Calculated properties

SrZr(BO3)2 (space group R-3), (0001) surface, ending in half a plane of Sr over BO3
functional: DFT-r2SCAN
Δz of surface Sr (positive away from the slab center): -0.71 angstrom

orthorhombic BiSbSe₃ (space group Pnma), tin on the antimony site (Sn_Sb)
functional: DFT-HSE06
charge-state transition level (+/-) referenced to the VBM: 0.58 eV
charge-state transition level (+/-) under the CBM: 0.75 eV

rhombohedral Sr₂PdIn (space group R3m)
functional: r²SCAN+rVV10
exfoliation energy normalised by in-plane area: 34.6 meV/Å^2
energy per atom required to isolate a layer from the bulk: 162 meV atom⁻¹
single-layer electronic density of states at the Fermi energy: 0.79 per eV per atom
work function of the layer: 2.74 eV
net moment μ_net of the free-standing layer: 0.27 μB per formula unit

tetragonal BaCu₂O₂ (space group I4₁/amd), barium-on-copper antisite defect (Ba_Cu)
functional: DFT-HSE06
remark: further charges may be stable
charge-state transition level (+/0) referenced to the VBM: 2.56 eV
charge-state transition level (+/0) under the CBM: 0.02 eV

BaSnF6 (space group R-3), (14-50) surface, ending in F (out of BaSnF2) over half a plane of F, half a plane of F, BaSnF (out of BaSnF2) and 2 F, from the bulk band edges
functional: DFT-r2SCAN
electron affinity (EA): 3.63 eV

trigonal Ta₂CTeS (space group P3m1)
functional: r²SCAN+rVV10
volume per atom: 17.6 A^3/atom

Ba(NO3)Cl (space group Pnma), F on O's site, site 8d at 0.07 0.55 0.35
functional: r²SCAN with HSE06 band edges
remark: further charges may be stable
charge-state transition level (0/-) referenced to the VBM: 3.06 eV
charge-state transition level (0/-) under the CBM: 1.84 eV

beta-In₂S₃, native indium interstitial (Inᵢ), under the most favorable growth conditions for the defect
functional: r²SCAN with HSE06 band edges
remark: further charges may be stable
E_f(q = +3, EF = E_VBM): -4.74 eV
E_f(q = +2, EF = E_VBM): -3.02 eV
E_f(q = +1, EF = E_VBM): -1.23 eV
E_f(q = 0, EF = E_VBM): 0.62 eV

(101) olivine FePO₄ surface (space group Pnma), terminated by 2 O over O, from the bulk band edges
functional: DFT-HSE06
VBM depth below vacuum: 9.23 eV

Ca2(C2O4)Cl2·2H2O (space group C2/m), C vacancy
functional: DFT-HSE06
charge-state transition level (+/0) referenced to the VBM: 1.45 eV
charge-state transition level (+/0) under the CBM: 3.80 eV

HfZrO4 (space group Pc), Ga on Hf's site, an ordered alloy
functional: DFT-r2SCAN
charge-state transition level (0/-) referenced to the VBM: 0.22 eV

double perovskite Sr₂MgMoO₆ (space group I4/m), lithium on the strontium site (Li_Sr), under the most favorable growth conditions for the defect
functional: r²SCAN with HSE06 band edges
E_f(q = -1, EF = E_VBM): 3.46 eV

monoclinic Sn(SO₃)₂ (space group P2₁/c), lithium interstitial defect (Liᵢ), under the most favorable growth conditions for the defect
functional: r²SCAN with HSE06 band edges
E_f(q = +1, EF = E_VBM): -0.98 eV

YₓPr₁₋ₓVO₃ (x = 0.5) (space group Pnma), random substitutional alloy
functional: r²SCAN+U
heat of mixing: 11.5 meV atom⁻¹
regular-solution interaction parameter: 0.229 eV per shared site
net μ_spin (excl. 4f moments): 0.40 μ_B/atom
calculated density: 6.07 g cm⁻³
excess volume relative to Vegard's law: 0.1 %

Cu₂CdSnTe₀.₄S₃.₆ (space group I-42m), random substitutional alloy
functional: r²SCAN+rVV10
volume per atom: 21.7 A^3/atom

CdZnS2 (space group P-4m2), (001) surface, ending in half a plane of Zn over S, from the bulk band edges
functional: DFT-r2SCAN
electron affinity (EA): 4.02 eV